First-principles data

compound & symmetry & system & functional & result \\
\hline
PbSnCl4 & - & sheet, +4% uniaxial strain along a shortest lattice vector & GGA-PBE & calculated E$_g$^dir 2.954 eV \\
Ag2ScAlO4 & P-3m1 & - & LDA & hole eff. mass (directional harmonic avg.) 0.781 m0 \\